We ran MS2 on the (100) face of Ag3LiCl4 (C2/m) (d_slab = 6.4 Å) (remark: doubtful: it includes the strain energy of another functional's geometry) and found that its surface energy is 0.2 J/m².
We ran PBE on the (010) face of B4N3P (Cm) (d_slab = 5.5 Å) (remark: doubtful: the cells may differ in a second way, such as a distortion that only some of them made, so their differences needn't come from the stated change) and found that its surface energy is -0.1 J/m².
When a sheet of ordered AlSe0.5S0.5 is calculated with PBEsol, the lattice constant a is 3.632 Å and the height between the outermost atoms is 4.842 Å.
When TiZrPb2O6 (P4mm) is calculated with PBE, the lattice constant a is 5.666 Å, the lattice constant c is 4.442 Å, the density is 7.562 g/cm³, the mean distance to the nearest neighbour is 2.044 Å and the mean distance from Pb to its 4 nearest neighbours is 2.531 Å.